DFT results

| formula | case | theory | remark | result |
|---|---|---|---|---|
| rutile TiO2 with 3 V for Ti and 1 Li for Ti in 16 formula units | lowest arrangement found, stress-free, space group Cm, the ideal rutile cell's axes a ≤ b | LDA | not checked against measurements | lattice parameter a 4.548 Å; unit cell parameter b 4.548 Å; length of lattice vector c 2.901 Å; unit-cell volume per formula unit (V/Z) 30.01 Å³; max(abs(α − 90°), abs(β − 90°), abs(γ − 90°)) 0.7 ° |
| AlN in the flat-layer P6_3/mmc-type hexagonal structure (planarity imposed), with In on 12.5% and La on 12.5% of cation sites | relaxed lattice parameters and positions (zero stress), one Al36In6La6N48 SQS, no configurational averaging | r²SCAN+rVV10 | not checked against measurements | lattice parameter a 3.440 Å; unit-cell dimension along the c axis 4.588 Å |
| layered hexagonal (held flat) AlN with B on 16.7% of the cation sites and Lu on 16.7% of the cation sites | stress-free, one quasi-random Al32B8Lu8N48 cell | r²SCAN+rVV10 | not checked against measurements | lattice parameter a 3.265 Å; unit-cell dimension along the c axis 4.637 Å |
| ZrO2:(Al,Cl) in the polar Pca2₁ phase, 6.25% cation-site Al and 3.12% anion-site Cl | relaxed lattice parameters and positions (zero stress), one Zr30Al2O62Cl2 SQS, no configurational averaging | LDA | not checked against measurements | lattice parameter a 5.255 Å; b-axis lattice parameter 5.021 Å; unit-cell dimension along the c axis 5.045 Å |
| rock salt Al0.75Sc0.25N with As on 2.08% of the anion sites | relaxed lattice parameters and positions (zero stress), one Al36Sc12N47As SQS, no configurational averaging | GGA-PBEsol | not checked against measurements | lattice parameter a 4.202 Å |
| zinc blende GaN with P on 4.17% of the anion sites | stress-free, Ga48P2N46 cell | GGA-PBEsol | not checked against measurements | lattice parameter a 4.537 Å |
| a (001) superlattice of perovskite BaTiO3 and BaZrO3 | 1 and 1 cation planes in turn, stress-free, space group Pmc21, pseudocubic axes a ≤ b | LDA | not checked against measurements | lattice parameter a 4.087 Å; unit cell parameter b 4.087 Å; length of lattice vector c 4.015 Å; unit-cell volume per formula unit (V/Z) 67.06 Å³; average cation–anion–cation bond angle between linked octahedra 170.7 °; max(abs(α − 90°), abs(β − 90°), abs(γ − 90°)) 0.3 ° |
| BaTiO3 perovskite with 2 Gd on Ba sites and 1 barium vacancy per 8 f.u. | most favorable arrangement found, cell and ions relaxed, space group P4mm, referred to pseudo-cubic axes a ≤ b ≤ c | LDA | not checked against measurements; functionals give different forms of the perovskite cell | lattice parameter a 3.844 Å; unit cell parameter b 3.844 Å; length of lattice vector c 4.065 Å; unit-cell volume per formula unit (V/Z) 60.06 Å³; average cation–anion–cation bond angle between linked octahedra 163.2 ° |
| rutile TiO2 with 4 interstitial H and 1 Ti vacancy in 16 formula units | lowest-energy configuration found, relaxed to zero stress, space group P1, parent rutile axes with a ≤ b | LDA | not checked against measurements; the rutile cell can't hold a distortion that may lower it | lattice parameter a 4.563 Å; unit cell parameter b 4.575 Å; length of lattice vector c 2.917 Å; unit-cell volume per formula unit (V/Z) 30.45 Å³; max(abs(α − 90°), abs(β − 90°), abs(γ − 90°)) 0.5 ° |